Computed values

MgCu(110) surface (#99), t_film = 6.6 Å
functional: GGA-PBEsol
mean distance to the nearest neighbour: 2.560 Å
distance between the film's outermost nuclei: 4.700 Å
shortest distance between two atoms: 2.379 Å

TiTaGe2Si2(100) surface (#5), t_film = 4.3 Å
functional: GGA-PBEsol
mean distance to the nearest neighbour: 2.546 Å
distance between the film's outermost nuclei: 2.567 Å
shortest distance between two atoms: 2.463 Å